Calculated properties

compound  symmetry  system  functional  remark  result
4H-SiC  -  B_Si–Oᵢ center, 4H structure, charge state -1, at the silicon site coordinated by 4 carbon atoms at 1.89 to 1.90 Å  r2SCAN meta-GGA  -  Bader partial charge q on one carbon atom lying 1.8 Å from the defect center -2.56 e; Bader partial charge q on one carbon atom lying 2.0 Å from the defect center -1.52 e; avg. Bader charge (2 C sites, 2.1 Å from defect center) -2.61 e; Bader partial charge q on one silicon atom lying 2.5 Å from the defect center 2.70 e; avg. Bader charge (2 Si sites, 2.9 Å from defect center) 2.75 e; avg. Bader charge (3 Si sites, 3.1 Å from defect center) 2.76 e
β-Si3N4(0001) with 6.0 NH2 and 6.0 NH per nm²  -  Br atom (bonded to Ti; accepting 2 H bonds from N; one of 4 alike) of intact adsorbed TiBr4, coverage 0.67 per nm²  r2SCAN+rVV10  -  Br-Ti bond distance 2.42 angstrom; minimum H-to-acceptor distance in H-bonds accepted from nitrogen donors 2.56 angstrom; perpendicular height above the outermost heavy atom of the adsorbate-free substrate 2.1 angstrom
gas-phase reaction Zr(NiPr2)4 → Zr(NHiPr)(NiPr2)3 + propene  -  -  transition-state theory on r2SCAN-D4//PBE0-D3(BJ)  not checked against measurements  log10(k∞/s⁻¹) at 200 °C -15.8; log10(k∞/s⁻¹) at 300 °C -10.7; log10(k∞/s⁻¹) at 400 °C -7.2
two-atom system of uncharged Ge and La in free space  -  minimum-energy electronic state among those found  scalar-relativistic r2SCAN  -  HOMO energy at 0.3 Å -2.88 eV; HOMO energy at 0.35 Å -1.95 eV; HOMO energy at 0.4 Å -3.47 eV; HOMO energy at 0.45 Å -3.69 eV; HOMO energy at 0.5 Å -2.92 eV; HOMO energy at 0.6 Å -3.13 eV
gas-phase ion-pair dissociation e⁻ + TaCl₃(NH₂) → TaCl₂(NH₂)⁺ + Cl⁻ + e⁻  -  -  ωB97M-V//ωB97X-D3(BJ)  not checked against measurements  thermochemical threshold at 0 K 7.83 eV
gas-phase dissociative electron attachment e⁻ + InCl2(NEt2) → InCl(NEt2)⁻ + Cl  -  -  PBE0-D3(BJ)//ωB97X-D3(BJ)  not checked against measurements  thermochemical threshold at 0 K 1.24 eV
amorphous SiO2 with 4.1 OH per nm²  -  Mo(CO)6 adsorbed on a full inhibitor layer of butyl(dimethylamino)dimethylsilane (bound by SiMe2(nBu)(NMe2) + H* → SiC6H15* + C2H7N; 2.1 per nm²), 1.45 nm² cell  HSE06-D3(BJ)//r2SCAN+rVV10  not checked against measurements; one patch of a glass that a learned potential made; the slab has a lower form  energy of molecular adsorption, with negative values meaning bound -0.52 eV
Ga-Zn-O in the amorphous phase (Ga:Zn at. ratio 1:1)  -  O atom (bonded to 1 Ga and 3 Zn; to 1 Ga and 2 Zn without the defect; 3.02 Å from the defect) at an O vacancy (charge 0; the missing O was bonded to 3 Ga; nearest metals Ga at 1.5 Å, Ga at 1.7 Å, Ga at 2.7 Å, Zn at 3.1 Å and Zn at 3.2 Å)  r2SCAN meta-GGA  not checked against measurements; a learned potential made the glass; with the core hole its sign may differ  initial-state O 1s core-level binding energy shift relative to the O average in the defect-free film -0.10 eV; initial-state ΔBE(O 1s) vs. the same atom without the defect 0.24 eV
HfCl₄ on the fluorinated (001) surface of monoclinic ZrO₂ carrying 7.5 bridging F atoms per nm²  -  molecular adsorption, coverage 0.93 nm⁻²  HSE06-D3//r2SCAN+rVV10  not checked against measurements  adsorption energy, defined as E(adsorbate/surface) − E(surface) − E(free adsorbate) -2.60 eV
1L H-WSTe (S-W-Te, S side down) on 1L MoSe₂ in the AbA BaB configuration  -  stacking written from the bottom layer up, anion sites capitalized, lattice mismatch fully accommodated by strain  HSE06 on r2SCAN+rVV10 geometries  not checked against measurements  calculated energy band gap 1.16 eV
gaseous Ti(NEtMe)3  -  name: tris(ethylmethylamido)titanium  binary-encounter-Bethe (BEB) theory on Hartree-Fock orbitals with an ωB97M-V threshold  not checked against measurements; Hartree-Fock's electronic state may differ from DFT's  peak electron-impact total ionization cross section (TICS) 34.7 Å²; electron ionization (EI) cross-section peak energy 76 eV
undercoordinated In with one dangling bond, two bonds to As and one to O near the interface of HfO₂-capped, In-terminated InAs(001)  -  0.3 Å into the InAs from interface 1, the upper cation-terminated (001) face of InAs against HfO2, total charge 0, reaction: In• + H2 → In-H + H  r2SCAN meta-GGA  one path at one site in one model; the released atom ends up bonded, not free; an end point may not be fully relaxed; the path dips below its end; not checked against measurements  backward barrier 0.15 eV; ΔE_rxn 1.15 eV
gas-phase dissociative electron attachment e⁻ + GeH2(NMe3) → GeH2⁻ + NMe3  -  -  r2SCAN-D4//ωB97X-D3(BJ)  not checked against measurements  thermochemical threshold at 0 K -0.01 eV
Ti_Cu substitutional defect at the (101) symmetric [010]-tilt grain boundary in θ-CuAl₂  -  A = 0.92 nm² per solute  GGA-PBEsol  not checked against measurements; a lower structure of the clean boundary exists; the solute relaxes over 1 Å off that site  E_seg,min (from a substitutional site in bulk CuAl₂, negative if bound) -0.06 eV
Y–Sc co-doped polar o-phase Hf₀.₅Zr₀.₅O₂ (Pca2_1) with Y on 6.25% and Sc on 6.25% of cation sites, compensated by vacancies on 3.12% of O sites  -  fully relaxed, one Hf₁₄Zr₁₄Y₂Sc₂O₆₂ SQS, uniform switching through the tetragonal P4_2/nmc structure  r2SCAN+rVV10  this method missed its lab check; the polar phase is strongly distorted; probably an upper bound; real films switch at far lower fields  intrinsic coercive field from the maximum slope of the switching path, forward 6.4 MV/cm; E_c,int from the path's maximum slope, backward direction 4.5 MV/cm
the reactant complex of the gas-phase reaction Hf(CH3)2Cp2 + Si(OH)(CH3)(OSiH3)2 → Hf(OSi(CH3)(OSiH3)2)(CH3)2Cp + CpH  -  singlet; second reactant: a molecular model of a silanol beside a methyl; surface modeled: a low-k organosilicate  ωB97X-D3(BJ)  -  r(H–C) for the bond made in the reaction 2.96 angstrom; Mayer bond order (MBO) of the H–C bond created during the reaction 0.00
non-crystalline In–Ga–Zn oxide with [In]:[Ga]:[Zn] = 5:1:6  -  O atom (bonded to 4 In; 3.40 Å from the defect) at an O vacancy holding one H (charge -1; as H on metal; the missing O was bonded to 4 In; nearest metals In at 1.7 Å, In at 2.2 Å, In at 2.3 Å, In at 2.6 Å and In at 3.7 Å)  r2SCAN meta-GGA  such values missed their lab check; a learned potential made the glass; it may ionize in a larger cell; metals trap two of the electrons, and in HSE06 such forms are almost never as stable as charge +1  ¹⁷O C_Q -1.38 MHz; quadrupolar asymmetry 0.74
zinc-blende AlAs  F-43m  Va_Al, global-minimum configuration found for each charge state  HSE06 hybrid DFT  the spin is unsure; it may have changed its form; not checked against measurements  E_f(ε) − E_f(0) for charge state q = -1 with E_F at the VBM, biaxial strain ε = -2% in the (001) plane, most favorable orientation -297 meV
Mo2N  I41/amd  -  GGA-PBEsol  not checked against measurements; the lattice has imaginary phonons at 295 K in one or more functionals  total Fermi surface area, summed over both spins 39.6 Å⁻²; average carrier speed at the Fermi level 4.46 ×10⁵ m/s; electronic density of states at the Fermi energy, N(E_F) 0.744 states/(eV atom)
PdH  Fm-3m  -  rev-vdW-DF2  has imaginary modes  maximum phonon frequency without non-analytical term correction (NAC) 706 cm⁻¹; E_ZPE 0.031 eV/atom; lattice vibrational entropy at T = 298 K per mol of formula units 76.9 J/(mol K)
CH₂CH(CH₂)O adsorbed on the Mo(111) surface  -  -  optB88-vdW//rev-vdW-DF2  the same calculation in rev-vdW-DF2 missed its lab check  formation energy referenced to gas-phase CH₄, H₂O and H₂ 1.44 eV
the gas-phase dissociation CF2Br⁺ → CFBr⁺ + F  -  -  ωB97M-V//ωB97X-D3(BJ)  not checked against measurements  0 K dissociation energy 5.57 eV
Cu(111) (fcc)/LaSi₂(100) (ThSi₂-type) contact  -  listed bottom to top, common cell with 22:2 surface unit cells, peak strain 2.5%, successive crystals' close-packed directions rotated 12°  GGA-PBEsol  the same calculation in r2SCAN missed its lab check; an idealized interface  W_ad (LaSi₂ on Cu) 2.15 J/m^2
CuInP₂S₆ single layer adopting the CuInP₂S₆-type lattice  -  under +1% biaxial strain, relaxed from a polar initial structure, polarization up  r2SCAN+rVV10  not checked against measurements  d_min(In–S) for In with CN = 6 2.59 angstrom; longest In–S bond length (6-fold coordinated In) 2.75 angstrom; Cu-S distance (Cu with 3 neighbors) 2.23 Å